PET-OMAD-S (machine-learned potential) gives Be3CdZn3Se7 (space group R3m) a G_VRH of 28.07 GPa, a modulus of elasticity (Hill average) of 73.61 GPa, a stiffness matrix element C11 of 105.5 GPa, a stiffness matrix element C12 of 42.03 GPa, a stiffness matrix element C13 of 39.17 GPa and a stiffness matrix element C33 of 135.4 GPa. MACE-MPA-0+D3(BJ) (machine-learned potential) gives Ca3SiO5 (space group P-43m) a G_VRH of 45.31 GPa, a modulus of elasticity (Hill average) of 119.5 GPa, a stiffness matrix element C11 of 150.0 GPa, a stiffness matrix element C12 of 90.00 GPa, a stiffness matrix element C44 of 59.76 GPa and a VRH Poisson's ratio of 0.319. Experimentally, Ca3SiO5 (phase not stated) has a Young's modulus of 135 GPa.